DFT results

compound; space group; system; functional; remark; result
Hf₂Ir₂CoNiGa₂; P4̄m2, no. 115; -; PBEsol; -; magnetization M 0.14 μB/atom
HfS₂; -; Nb-for-Hf substitution in a sheet, 1 out of 16; TM; -; "total spin moment per cell 1 μ_B; max. atomic spin moment ms 0.518 μ_B"
Ir₃RhAl₄; I4/mmm, no. 139; (1 0 0) surface, film thickness 4.2 Å; r²SCAN; -; "mean nearest-neighbour distance 2.555 angstrom; separation of the film's two opposite outermost atomic planes 2.180 angstrom; minimum distance between any two atoms 2.549 angstrom"
Ca₂Ir₄ZnGe₃; C222, no. 21; Sb-for-Ge substitution (5-fold site), 1 out of 9; r²SCAN; -; "lattice parameter along the a axis 5.929 angstrom; unit-cell parameter b 5.926 angstrom; length of lattice vector c 10.31 angstrom; average bond length at the dopant site (5 nearest neighbors) 2.579 angstrom; relative variation of the volume per atom 1.571 %"
ordered ZnS₀.₇₅Se₀.₂₅; P6₃mc, no. 186; Br-for-Se substitution, 1 out of 6; HSE06; -; "calculated widest band gap in the vicinity of the Fermi level 2.123 eV; calculated highest occupied to lowest unoccupied eigenvalue gap 0.000 eV"
ordered Hf₀.₅Zr₀.₅TiAs; I4mm, no. 107; (1 0 0) surface, film thickness 3.7 Å; HISS; -; calculated band gap Eg 0.00 eV
CsBeCl₃; C2/m, no. 12; Br-for-Cl substitution (3-fold site), 1 out of 18; HSE06; -; "calculated widest band gap in the vicinity of the Fermi level 6.730 eV; calculated highest occupied to lowest unoccupied eigenvalue gap 6.730 eV"
Ca₂Pd₂Ag; Immm, no. 71; -; r²SCAN; -; "lattice parameter along the a axis 4.475 angstrom; unit-cell parameter b 5.786 angstrom; length of lattice vector c 8.421 angstrom; ρ_calc 6.106 g/cm3; mean nearest-neighbour distance 2.794 angstrom; minimum distance between any two atoms 2.671 angstrom"
PbBi₂Po₄; R3̄m, no. 166; -; r2SCAN+rVV10; -; calculated highest occupied to lowest unoccupied eigenvalue gap 0.193 eV
ordered Ga₀.₅Al₀.₅P₀.₅Sb₀.₅; Cm, no. 8; -; PBEsol; -; "Voigt–Reuss–Hill shear modulus 36.18 GPa; E_VRH 91.80 GPa; νH 0.269; empirically predicted hardness HV 5.462 GPa; vL (polycrystal) 5.175 km/s"
Cs₂RuO₂Cl₄; I4/mmm, no. 139; (1 0 0) surface, film thickness 3.6 Å; r²SCAN; -; VBM depth below vacuum 6.54 eV
Al6SbPAs4; Cm; -; PBEsol+D3; doubtful; average electron effective mass 0.31 m_0
Ce₂Pd₂Pb; P4/mbm, no. 127; (1 0 0) surface, film thickness 11.7 Å; r2SCAN+SOC; doubtful: it includes the strain energy of another functional's geometry; surface energy σ 1.31 J/m2
NaIBr2; P63/mmc; (11-20) surface, 4.6 Å film; HSE06; -; electron affinity (EA) 4.15 eV
Pd₅Ag; P4/mmm, no. 123; neutral interstitial O atom, 54-atom simulation cell; GAM; -; DOS within ~0.4 eV of EF 1.442 states/eV per atom
SrMoF₆; I4/m, no. 87; -; SevenNet-0 (machine-learned potential); -; "elastic tensor component C44 4.13 GPa; νH 0.281"
Fe₂PdNi; I4/mmm, no. 139; (1 0 0) surface, film thickness 7.2 Å; rMS-RPBEl; -; work function Φ 4.35 eV
Cd₂GeSe₄; I4̄2m, no. 121; (1 0 1) surface, film thickness 15.7 Å; HSE06; -; calculated lowest direct bandgap 2.526 eV
Ca4RhAg3; R-3m; neutral Ca interstitial, 32-atom cell, from the pure elements; OFR2; doubtful: it includes the strain energy of another functional's geometry; E_form 2.09 eV
MnCuGa; P6̄m2, no. 187; (112̄0) surface, film thickness 6.1 Å; PBEsol+SOC; -; magnetization M 1.13 μB/atom
MnPd₁₄Ga; P4/mmm, no. 123; Cd-for-Pd substitution (site 2 of 5), 1 out of 28; PBEsol; doubtful; total spin moment per cell 10.56 μ_B
InGaAl₄As₆; Cm, no. 8; -; HSE06; -; "ρ_calc 4.330 g/cm3; mean nearest-neighbour distance 2.465 angstrom; lattice parameter along the a axis 21.10 angstrom; unit-cell parameter b 4.062 angstrom; length of lattice vector c 7.042 angstrom; conventional unit cell angle β 109.5 °"
Ca₂PtNi₃; R3̄m, no. 166; neutral interstitial N atom, 24-atom simulation cell; LDA; -; DOS within ~0.4 eV of EF 0.671 states/eV per atom
InAuSb₂; P3m1, no. 156; (112̄0) surface, film thickness 6.4 Å; PBEsol; -; surface energy σ 0.27 J/m2
CsLuTe₂; P6₃/mmc, no. 194; (112̄0) surface, film thickness 4.4 Å; PET-OMat-S (machine-learned potential); -; surface energy σ 0.19 J/m2
anti-ThCr2Si2-type Gd₂BiO₂; -; -; r²SCAN; -; magnetization M 2.80 μB/atom
MgRh₆SiAs₃; P6̄m2, no. 187; -; SG4; -; DOS within ~0.4 eV of EF 0.464 states/eV per atom
ordered Ga₀.₅Al₁.₅NSb; Cmm2, no. 35; -; PBEsol; -; DOS within ~0.4 eV of EF 0.236 states/eV per atom
Nb2VSe4; C2/m; (010) surface, 5.2 Å film; r²SCAN; "not the ground state; doubtful"; surface energy σ 0.86 J/m2
MoP₂; Cmc2₁, no. 36; As-for-Mo substitution, 25% As-doped; r²SCAN; -; DOS within ~0.4 eV of EF 0.261 states/eV per atom
YSi2; P6/mmm; Ir substituting for Si, 1 in 24; r²SCAN; -; "lattice parameter along the a axis 4.062 angstrom; length of lattice vector c 4.002 angstrom; average bond length at the dopant site (3 nearest neighbors) 2.295 angstrom; relative variation of the volume per atom -0.128 %"
NiBiO₄; I4₁md, no. 109; (1 1 0) surface, film thickness 4.7 Å; WC; -; electron affinity (EA) 6.30 eV